First-principles data

crystal	symmetry	system	method	nearest-neighbour Pd–S distance, charge state -3 [angstrom]	off-centre displacement of the Pd atom at charge -3 [angstrom]
stibnite Sb2S3	Pnma	Pd on Sb's site, on the 4c site with 5 S neighbours at a mean 2.70 Å	DD-RSH-CAM	2.29	1.49